Simulation summary

Q: What does DD-PBE0 on HSE06 geometries give for the C_Si-Mg_Si associate in 4H-SiC (4H polytype, charge +1, spin 3/2, on the hexagonal site of Si and the quasi-cubic site of Si, about Cs symmetry, nucleus: C with 3 Si at 1.85 to 1.87 Å, with the most spin)?
A: The isotropic ¹³C hyperfine coupling constant is 33.5 MHz, the ¹³C anisotropic hyperfine parameter b (A∥ = a + 2b) is 19.4 MHz and the Voronoi atomic spin population ρ is 0.708 electrons.